First-principles data

| Formula | Space group | Case | Functional | Remark | Result |
|---|---|---|---|---|---|
| reaction Ru(PhEt)(chd)* → Ru(cyclo[CH2CHCHCHCHCH])(PhEt)* + H* on Ru(10-15) precovered with 11.8 H per nm² | - | 1.69 nm² cell, PhEt: ethylbenzene, chd: 1,3-cyclohexadiene | harmonic transition-state theory on RPBE//rev-vdW-DF2 | an adsorbate's ring lies on the surface, and has nearly left its metal; the barrier may be too low, as DFT didn't follow the whole path; may be too fast, as any rise to the separated fragments isn't counted | log10 of the rate constant of the forward reaction in s⁻¹ at 200 °C 7.6; log10 of the rate constant of the forward reaction in s⁻¹ at 300 °C 8.4; log10 of the rate constant of the forward reaction in s⁻¹ at 400 °C 9.1 |
| indium zinc oxide (amorphous, 5 In per 1 Zn) | - | O atom (neighbours Zn at 2.04 Å (which has 4 O), In at 2.07 Å (5 O), In at 2.16 Å (6 O), In at 2.52 Å (6 O); 2.38 Å from the defect) at an O vacancy (charge +2; the missing O was bonded to 4 In; nearest metals In at 2.4 Å, In at 2.4 Å, In at 2.5 Å, In at 2.6 Å and Zn at 3.7 Å) | r2SCAN with half a core hole | such values missed their lab check; a learned potential made the glass | defect-induced shift of the same atom's O K-edge onset -0.69 eV; O K-edge XAS centroid shift vs. the same atom in the defect-free structure -0.31 eV |
| monoclinic HfO2 | P21/c | (Mg_{Hf}–Ta_{Hf}) defect complex, q = -1 | r2SCAN | - | net Bader charge of one hafnium atom located 5.1 Å from the centre of the defect 2.64 e |
| indium gallium oxide (amorphous, 1 In per 5 Ga) | - | O atom (bonded to 3 Ga; 3.12 Å from the defect) at an O vacancy holding one H (charge -1; as H on metal; the missing O was bonded to 1 In and 2 Ga; nearest metals Ga at 1.3 Å, Ga at 2.0 Å, In at 2.2 Å, Ga at 3.5 Å and Ga at 3.6 Å) | r2SCAN | not checked against measurements; a learned potential made the glass; metals trap two of the electrons, and in HSE06 such forms are almost never as stable as charge +1; without the cell's charged background, about 0.2 eV higher per unit of positive charge; with the core hole its sign may differ | ΔEB(O 1s, initial state) with respect to the pristine-film O average 0.09 eV; O 1s BE shift (initial state only, same atom, defective minus pristine) -0.33 eV |
| α-quartz SiO2 | P3221 | (B_{Si}–Cu_{i}) defect complex, total magnetization (μB): 1 for q = -1, 0 for q = -2, metastable minimum for q = -1 | HISS | it has rearranged away from the named sites; one charge is never the lowest (negative U); such values missed their lab check | emission FWHM at 0 K for electron capture in charge state -1 0.55 eV; emission FWHM at 0 K for hole capture in charge state -2 0.53 eV |
| amorphous InGaZnO_x (In/Ga/Zn molar ratio 1/4/1) | - | Ga atom (bonded to 4 O; to 5 O without the defect; 3.53 Å from the defect) at an O vacancy holding two H (charge 0; as two H on metals; the missing O was bonded to 2 Ga and 1 Zn; nearest metals Ga at 1.8 Å, Ga at 2.4 Å, Zn at 2.6 Å, Ga at 3.0 Å and Ga at 3.6 Å) | r2SCAN | not checked against measurements; a learned potential made the glass; includes a lasting rearrangement of the glass; with the core hole its sign may differ | ΔEB(Ga 1s, initial state) with respect to the pristine-film Ga average 0.34 eV; Ga 1s BE shift (initial state only, same atom, defective minus pristine) 0.36 eV |
| Co | P63/mmc | freestanding (0001) thin film (t = 3.96 nm), 20-layer slab at 300 K, current in the [1-100] direction | r2SCAN on rescaled PBEsol geometries | not checked against measurements | G_ball/W 52.0 G₀/nm; ballistic Landauer conductance per cross-sectional area G/A 1.01 ×10¹⁵ S/m²; area-normalized ballistic conductance relative to bulk 0.980; conductivity relative to bulk at the same constant relaxation time 1.01; majority-spin fraction of the ballistic conductance 51 % |
| solid Mo(C5H4tBu)2H2 | - | molecular crystal, space group P-1, 2 formula units per primitive cell | rev-vdW-DF2 | - | lowest optical phonon frequency at Γ 30 cm-1 |
| SiO2 on the basal planes of 4H-SiC | - | Si atom (bonded to 3 C at 1.86 to 1.97 Å; 1.9 Å from the defect's centre; 6.4 Å into the 4H-SiC from the interface at the C face (000-1) of 4H-SiC) at a C vacancy (charge 0; 6.4 Å into the 4H-SiC from the interface at the Si face (0001) of 4H-SiC) in a stack | r2SCAN ΔSCF on HSE06 geometries | atoms' shifts narrowly missed their lab check; one small model of the interface; the frozen core made Si's shifts 12% too large in test molecules | Si 2p BE shift vs. the same atom without the defect -0.50 eV |
| (2×1)-reconstructed Ge(100) surface with each dimer capped by one SH and one H and all SH on the same side of the row | - | band of the Ge-S stretch of S bonded to Ge and Mo (one mode per cell) at the reacting site after the step S-H* + MoO2Cl2 → S-MoO2Cl* + HCl, A_cell = 1.3 nm² | r2SCAN+rVV10 | the product may have lower forms | average length of the bonds undergoing the stretching vibration 2.300 Å; bond-projected interatomic force constant in Cartesian coordinates 6.9 eV/Å² |
| TiB2 | P6/mmm | Ta migration by the vacancy mechanism, on Ti's site, paired with a vacancy of Ti | r2SCAN | not checked against measurements; may not be converged with the cell's size | Eb(solute–vacancy), with Eb > 0 for attraction 0.30 eV |
| protolytic elimination of HCl from SnClI3 + HI to form SnI4 in the gas phase | - | - | ωB97X-D3(BJ) | - | r(Sn–Cl) of the reacting bond in the first reactant 2.30 Å; Mayer bond order of the first reactant's reacting tin–chlorine bond 1.02; Hirshfeld charge q_Sn in reactant 1 0.35 e; R_H–I (reacting bond in reactant 2) 1.61 Å; BO_Mayer(H–I) of the reacting bond in reactant 2 0.99 |